First-principles data

At the GGA-PBEsol level, tetragonal SnIn2Au5 in No. 139 shows an energy of formation of -0.08 eV per atom. According to r²SCAN, tetragonal OsMn3Y2Si4 in No. 115 has a transverse speed of sound in a polycrystal of 3.655 km/s and an elastic Debye temperature of 477.8 K.